ZrCeSr2O6 (P21/c) was studied in r²SCAN, where its computed band gap equals 2.7 eV. ZnPd9Mo2 (P4/mmm) was studied in r²SCAN, where its computed band gap equals 0.0 eV. Within r²SCAN, PdFe3P2 (Pmc21) is found to have a computed band gap of 0.0 eV. SrFe2P2O8 (P21/c) was studied in r2SCAN+U, where its computed band gap equals 3.3 eV.